Calculated properties

Formula	Symmetry	Functional	Bulk modulus [GPa]
Mn4As3	#12	r²SCAN	66
Sm6Fe2Ga	Immm	r²SCAN	48
Ni2FeSbO6	#146	r²SCAN+U	199
NaLi3Ca3B21AsF	#123	r²SCAN+rVV10	118
TlAgHg2Te4	I-42m	r²SCAN+rVV10	42
FePd2Al3	#164	r²SCAN	156
Co4Pd5	I4/mmm	r²SCAN	181
Mn2IrPd2Zn	#123	r²SCAN	163